DFT results

Q: What does HSEsol give for Ga3PAs2 in P3m1 (under +0.5% of biaxial strain in the (0001) plane ({111} on the underlying cubic axes))?
A: The theoretical largest eigenvalue gap in the neighborhood of the Fermi level is 1.310 eV and the theoretical energy gap between occupied and unoccupied states is 1.310 eV.

Q: What does PBEsol give for a neutral Pb-site vacancy (site 3 of 3) in monoclinic Pb5S3Se2 in C2/m, monoclinic (30-site supercell, all Δμ = 0 relative to the elemental phases)?
A: The defect formation enthalpy ΔH_f is 2.22 eV.

Task: estimate the HSE06@PBE result for Sn substituting for Ge in a sheet of MgGeBr6 (1 in 4).
Answer: CBM depth below vacuum 5.42 eV

Task: estimate the MACE-MPA-0 (machine-learned potential) result for the (010) surface of InAlBi2 in Amm2 (12.1 Å film).
Answer: surface energy 0.15 J m⁻²